crystal  symmetry  functional  remark  Hf3CN2–Zr3CN2 mixing energy (P21/m endmembers as reference) [meV/atom]
HfZr5C2N4  Pm  optB88-vdW  doubtful: it includes the strain energy of another functional's geometry  0.038
Hf2ZrCN2  Pm  optB88-vdW  doubtful: it includes the strain energy of another functional's geometry  2.098